Calculated properties

Compound; Functional; Formation energy per atom (E_form) [eV/atom]
melt-quenched amorphous InTeS (atomic ratio In:Te:S = 13:21:66); r²SCAN+rVV10; -0.118